Simulation summary

crystal & space group & system & functional & density of electronic states g(E) within roughly 0.4 eV on either side of the Fermi level [states/eV per atom] \\
\hline
rhombohedral SrAg$_{4}$Sb$_{2}$ & R-3m & $\mathrm{Cd_{Ag}}$ (14-fold site), 25% Cd & r2SCAN & 0.219 \\
cubic SrPt$_{2}$ & Fd-3m & - & optB88-vdW & 0.548 \\